Simulation summary

Calculations on oxygen vacancy in amorphous indium–gallium–zinc oxide (In:Ga:Zn atomic ratio 1:1:2) (number of atoms: 162, sample index: 8) with HSE06 (relaxed in HSE06) + transition-state theory with r²SCAN prefactors (remark: a learned potential made the glass; not checked against measurements; corrected for the glass's own relaxation) yield a log10(D [cm²/s]) (q = +2, T = 100 °C) of -15.7, a log10(D [cm²/s]) (q = +2, T = 200 °C) of -12.8, a log10(D [cm²/s]) (q = +2, T = 300 °C) of -11.0 and a log10(D [cm²/s]) (q = +2, T = 400 °C) of -9.7.

Calculations on oxygen vacancy in amorphous indium–gallium–zinc oxide (In:Ga:Zn atomic ratio 10:1:1) (number of atoms: 177, sample index: 5) with r²SCAN + transition-state theory (remark: a learned potential made the glass; not checked against measurements) yield a log10(D [cm²/s]) (q = +2, T = 100 °C) of -19.6, a log10(D [cm²/s]) (q = +2, T = 200 °C) of -16.1, a log10(D [cm²/s]) (q = +2, T = 300 °C) of -13.8 and a log10(D [cm²/s]) (q = +2, T = 400 °C) of -12.2.

With HISS + transition-state theory with r²SCAN prefactors, we obtain for oxygen vacancy in amorphous indium–gallium–zinc oxide (In:Ga:Zn atomic ratio 2:3:1) (number of atoms: 174, sample index: 4) (remark: a learned potential made the glass; not checked against measurements; the highest saddle's energy is only estimated; corrected for the glass's own relaxation) a log10 of the defect diffusion coefficient in cm²/s at 100 °C, with the Fermi level at the CBM and trapping at charge 0 of -24.7, a log10 of the defect diffusion coefficient in cm²/s at 200 °C, with the Fermi level at the CBM and trapping at charge 0 of -19.5, a log10 of the defect diffusion coefficient in cm²/s at 300 °C, with the Fermi level at the CBM and trapping at charge 0 of -16.0 and a log10 of the defect diffusion coefficient in cm²/s at 400 °C, with the Fermi level at the CBM and trapping at charge 0 of -13.6.

With r²SCAN + transition-state theory, we obtain for O-site vacancy in a low-density amorphous InGaZnO4 model (4.75 g/cm³) (number of atoms: 168, sample index: 8) (remark: a learned potential made the glass; not checked against measurements; corrected for the glass's own relaxation; a lower path may be missing) a log10(D [cm²/s]) (q = +2, T = 100 °C) of -23.1, a log10(D [cm²/s]) (q = +2, T = 200 °C) of -18.7, a log10(D [cm²/s]) (q = +2, T = 300 °C) of -15.9 and a log10(D [cm²/s]) (q = +2, T = 400 °C) of -13.8.

With HISS + transition-state theory with r²SCAN prefactors, we obtain for interstitial H in amorphous Ga-Zn oxide (Ga:Zn = 1:5) (150-atom sample no. 1) (remark: a learned potential made the glass; the activation energy is too high, to judge by measurements; the highest saddle's energy is only estimated) a log10 of the defect diffusion coefficient in cm²/s at 100 °C, with the Fermi level at the CBM and trapping at charge -1 of -20.4, a log10 of the defect diffusion coefficient in cm²/s at 200 °C, with the Fermi level at the CBM and trapping at charge -1 of -16.4, a log10 of the defect diffusion coefficient in cm²/s at 300 °C, with the Fermi level at the CBM and trapping at charge -1 of -13.7 and a log10 of the defect diffusion coefficient in cm²/s at 400 °C, with the Fermi level at the CBM and trapping at charge -1 of -11.9.

With HISS + transition-state theory with r²SCAN prefactors, we obtain for H interstitial in an amorphous In-Zn mixed oxide (In:Zn = 1:2 by moles of metal) (mean across samples) (remark: a learned potential made the glass; the activation energy is too high, to judge by measurements) a log10 of the defect diffusion coefficient in cm²/s at 100 °C, with the Fermi level at the CBM and trapping at charge -1 of -18.7, a log10 of the defect diffusion coefficient in cm²/s at 200 °C, with the Fermi level at the CBM and trapping at charge -1 of -14.9, a log10 of the defect diffusion coefficient in cm²/s at 300 °C, with the Fermi level at the CBM and trapping at charge -1 of -12.5 and a log10 of the defect diffusion coefficient in cm²/s at 400 °C, with the Fermi level at the CBM and trapping at charge -1 of -10.7.

With HISS + transition-state theory with r²SCAN prefactors, we obtain for interstitial H in amorphous Ga-Zn oxide (Ga:Zn = 2:1) (168-atom sample no. 6) (remark: a learned potential made the glass; the activation energy is too high, to judge by measurements) a log10 of the defect diffusion coefficient in cm²/s at 100 °C, with the Fermi level at the CBM and trapping at charge -1 of -22.6, a log10 of the defect diffusion coefficient in cm²/s at 200 °C, with the Fermi level at the CBM and trapping at charge -1 of -18.1, a log10 of the defect diffusion coefficient in cm²/s at 300 °C, with the Fermi level at the CBM and trapping at charge -1 of -15.2 and a log10 of the defect diffusion coefficient in cm²/s at 400 °C, with the Fermi level at the CBM and trapping at charge -1 of -13.1.

Calculations on H interstitial in an amorphous Ga-Zn mixed oxide (Ga:Zn = 1:1 by moles of metal) (number of atoms: 162, sample index: 2) with HSE06 (relaxed in HSE06) + transition-state theory with r²SCAN prefactors (remark: a learned potential made the glass; the activation energy is too high, to judge by measurements) yield a log10(D [cm²/s]) (q = +1, T = 100 °C) of -16.6, a log10(D [cm²/s]) (q = +1, T = 200 °C) of -13.3, a log10(D [cm²/s]) (q = +1, T = 300 °C) of -11.2 and a log10(D [cm²/s]) (q = +1, T = 400 °C) of -9.7.

With DD-PBE0 + transition-state theory with r²SCAN prefactors, we obtain for oxygen vacancy in amorphous indium–gallium–zinc oxide (In:Ga:Zn atomic ratio 1:4:1) (number of atoms: 174, sample index: 7) (remark: a learned potential made the glass; not checked against measurements) a log10 of the defect diffusion coefficient in cm²/s at 100 °C, with the Fermi level at the CBM and trapping at charge 0 of -38.1, a log10 of the defect diffusion coefficient in cm²/s at 200 °C, with the Fermi level at the CBM and trapping at charge 0 of -30.3, a log10 of the defect diffusion coefficient in cm²/s at 300 °C, with the Fermi level at the CBM and trapping at charge 0 of -25.2 and a log10 of the defect diffusion coefficient in cm²/s at 400 °C, with the Fermi level at the CBM and trapping at charge 0 of -21.6.

Calculations on oxygen vacancy in amorphous indium–gallium–zinc oxide (In:Ga:Zn atomic ratio 1:3:6) (number of atoms: 154, sample index: 4) with HSE06 + transition-state theory with r²SCAN prefactors (remark: a learned potential made the glass; not checked against measurements; corrected for the glass's own relaxation) yield a log10 of the defect diffusion coefficient in cm²/s at 100 °C, with the Fermi level at the CBM and trapping at charge 0 of -17.8, a log10 of the defect diffusion coefficient in cm²/s at 200 °C, with the Fermi level at the CBM and trapping at charge 0 of -14.2, a log10 of the defect diffusion coefficient in cm²/s at 300 °C, with the Fermi level at the CBM and trapping at charge 0 of -11.9 and a log10 of the defect diffusion coefficient in cm²/s at 400 °C, with the Fermi level at the CBM and trapping at charge 0 of -10.2.

Calculations on interstitial H in a non-crystalline In-Ga-Zn mixed oxide (In:Ga:Zn = 1:3:2 by moles of metal) (number of atoms: 168, sample index: 1) with HSE06 (relaxed in HSE06) + transition-state theory with r²SCAN prefactors (remark: a learned potential made the glass; the activation energy is too high, to judge by measurements) yield a log10(D [cm²/s]) (q = +1, T = 100 °C) of -19.8, a log10(D [cm²/s]) (q = +1, T = 200 °C) of -15.8, a log10(D [cm²/s]) (q = +1, T = 300 °C) of -13.2 and a log10(D [cm²/s]) (q = +1, T = 400 °C) of -11.4.

Calculations on H interstitial in an amorphous In-Zn mixed oxide (In:Zn = 2:1 by moles of metal) (number of atoms: 168, sample index: 1) with HSE06 + transition-state theory with r²SCAN prefactors (remark: a learned potential made the glass; the activation energy is too high, to judge by measurements) yield a log10(D [cm²/s]) (q = +1, T = 100 °C) of -18.0, a log10(D [cm²/s]) (q = +1, T = 200 °C) of -14.2, a log10(D [cm²/s]) (q = +1, T = 300 °C) of -11.8 and a log10(D [cm²/s]) (q = +1, T = 400 °C) of -10.2.

Calculations on oxygen vacancy in amorphous indium–gallium–zinc oxide (In:Ga:Zn atomic ratio 3:2:1) (number of atoms: 174, sample index: 8) with DD-PBE0 + transition-state theory with r²SCAN prefactors (remark: a learned potential made the glass; not checked against measurements) yield a log10(D [cm²/s]) (q = +2, T = 100 °C) of -20.8, a log10(D [cm²/s]) (q = +2, T = 200 °C) of -16.8, a log10(D [cm²/s]) (q = +2, T = 300 °C) of -14.2 and a log10(D [cm²/s]) (q = +2, T = 400 °C) of -12.3.

With HSE06 (relaxed in HSE06) + transition-state theory with r²SCAN prefactors, we obtain for interstitial H in amorphous In-Ga oxide (In:Ga = 2:1) (180-atom sample no. 2) (remark: a learned potential made the glass; the activation energy is too high, to judge by measurements) a log10(D [cm²/s]) (q = +1, T = 100 °C) of -16.9, a log10(D [cm²/s]) (q = +1, T = 200 °C) of -13.6, a log10(D [cm²/s]) (q = +1, T = 300 °C) of -11.5 and a log10(D [cm²/s]) (q = +1, T = 400 °C) of -10.1.

Calculations on interstitial H in a non-crystalline In-Ga-Zn mixed oxide (In:Ga:Zn = 2:1:2 by moles of metal) (number of atoms: 161, sample index: 7) with HSE06 (relaxed in HSE06) + transition-state theory with r²SCAN prefactors (remark: a learned potential made the glass; the activation energy is too high, to judge by measurements) yield a log10(D [cm²/s]) (q = +1, T = 100 °C) of -19.4, a log10(D [cm²/s]) (q = +1, T = 200 °C) of -15.5, a log10(D [cm²/s]) (q = +1, T = 300 °C) of -12.9 and a log10(D [cm²/s]) (q = +1, T = 400 °C) of -11.2.

With HSE06 + transition-state theory with r²SCAN prefactors, we obtain for interstitial H in amorphous In-Ga-Zn oxide (In:Ga:Zn = 2:1:1) (171-atom sample no. 3) (remark: a learned potential made the glass; the activation energy is too high, to judge by measurements) a log10(D [cm²/s]) (q = +1, T = 100 °C) of -19.7, a log10(D [cm²/s]) (q = +1, T = 200 °C) of -15.5, a log10(D [cm²/s]) (q = +1, T = 300 °C) of -12.8 and a log10(D [cm²/s]) (q = +1, T = 400 °C) of -10.9.